Computed values

[v2-sregTM] Ca2Ni3CuSi2 (P3m1): density of states within about 0.4 eV of the Fermi level = 0.505 states/eV per atom
[mTASK] LaFePdSb₂ (P4/nmm): density of states within about 0.4 eV of the Fermi level = 0.695 states/eV per atom
[r2SCAN] GdCuSi (P63/mmc): density of states within about 0.4 eV of the Fermi level = 0.387 states/eV per atom, spin polarisation near the Fermi level = 39.74 %, largest spin moment on one atom = 6.832 μB
[r²SCAN+rVV10] VCoIrSi₃ (R3m), 1 + 1 superlattice: density of states within about 0.4 eV of the Fermi level = 0.555 states/eV per atom
[PBEsol] C15 TiCr₂: density of states within about 0.4 eV of the Fermi level = 0.651 states/eV per atom, shear modulus (Hill average) = 78.54 GPa, Young's modulus (Hill average) = 210.1 GPa, elastic constant C11 = 309.9 GPa, elastic constant C12 = 167.7 GPa, elastic constant C44 = 83.90 GPa
[HSE06] ZrPd₂Ga (P6₃/mmc): density of states within about 0.4 eV of the Fermi level = 0.438 states/eV per atom
[PBEsol] Mo₆RhGa (Pm3̄): density of states within about 0.4 eV of the Fermi level = 0.892 states/eV per atom
[r2SCAN] Ba₂MgCu₃Sb₄ (P4̄m2): density of states within about 0.4 eV of the Fermi level = 0.160 states/eV per atom
[r2SCAN] Sc₃Ru₂Co (Cmmm): density of states within about 0.4 eV of the Fermi level = 0.710 states/eV per atom
[LDA (VWN)] Ir2GaSn (P-6m2): density of states within about 0.4 eV of the Fermi level = 0.488 states/eV per atom
[r²SCAN+D3(BJ)-ATM] TaNbTe₄ (P3m1), 2 + 2 superlattice: density of states within about 0.4 eV of the Fermi level = 0.722 states/eV per atom
[HSE12s] Pt2Mo-type VNi₂ (Immm): density of states within about 0.4 eV of the Fermi level = 0.587 states/eV per atom
[BEEF-vdW] BaGa₃Si (I4mm): density of states within about 0.4 eV of the Fermi level = 0.272 states/eV per atom
[r2SCAN] Ta₂NbMo₃ (C2/m): density of states within about 0.4 eV of the Fermi level = 0.693 states/eV per atom
[PBEsol] Zr2TeSe (Pmc21): density of states within about 0.4 eV of the Fermi level = 0.437 states/eV per atom
[PBEsol] HfFeIr2Co2AlGa (Pm), 2 + 2 superlattice: density of states within about 0.4 eV of the Fermi level = 0.711 states/eV per atom, spin polarisation near the Fermi level = -35.81 %, largest spin moment on one atom = 2.928 μB
[HSE06] HfPd3 (Pm-3m): density of states within about 0.4 eV of the Fermi level = 0.255 states/eV per atom
[PBEsol] CoSi₂ (I4/mcm): density of states within about 0.4 eV of the Fermi level = 0.359 states/eV per atom
[WC] Sr4CdInSi2 (Pmm2), 2 + 2 superlattice: density of states within about 0.4 eV of the Fermi level = 0.580 states/eV per atom
[LAK] Fe3Ru (P63/mmc): density of states within about 0.4 eV of the Fermi level = 1.095 states/eV per atom
[MS-B86bl] Ta₄W₂TiAl (P4/mmm), 1 + 1 superlattice: density of states within about 0.4 eV of the Fermi level = 0.876 states/eV per atom
[PBEsol] VFe₂Ni₂ (C2/m) (remark: not the ground state; doubtful): density of states within about 0.4 eV of the Fermi level = 1.237 states/eV per atom, spin polarisation near the Fermi level = -17.14 %, largest spin moment on one atom = 1.946 μB
[r2SCAN] TaZn₃ (P6̄m2): density of states within about 0.4 eV of the Fermi level = 0.477 states/eV per atom
[LDA] hcp Pd: density of states within about 0.4 eV of the Fermi level = 1.942 states/eV per atom
[PBEsol] FeRuN4 (P2/m), 1 + 1 superlattice: density of states within about 0.4 eV of the Fermi level = 0.649 states/eV per atom
[rSCAN] Nb2PB (P63/mmc): density of states within about 0.4 eV of the Fermi level = 0.260 states/eV per atom
[PBEsol] VCoSiGe (Pmm2), 1 + 1 superlattice: density of states within about 0.4 eV of the Fermi level = 0.775 states/eV per atom, highest zone-centre vibration of the computed cell = 407.7 cm⁻¹
[r2SCAN] Ba4Pt2CuAu (R3m), 2 + 2 superlattice: density of states within about 0.4 eV of the Fermi level = 0.677 states/eV per atom
[mBEEF] Y4Zn2MgAl (P4/mmm), 1 + 1 superlattice: density of states within about 0.4 eV of the Fermi level = 0.687 states/eV per atom
[PBEsol] WCo₄Cu (F4̄3m): density of states within about 0.4 eV of the Fermi level = 1.253 states/eV per atom
[r2SCAN] Ir₃Co (I4/mmm): density of states within about 0.4 eV of the Fermi level = 0.899 states/eV per atom, spin polarisation near the Fermi level = -17.06 %, largest spin moment on one atom = 1.916 μB
[PBEsol] CrMnP2 (Pmn21): density of states within about 0.4 eV of the Fermi level = 0.910 states/eV per atom, spin polarisation near the Fermi level = 6.82 %, largest spin moment on one atom = 0.653 μB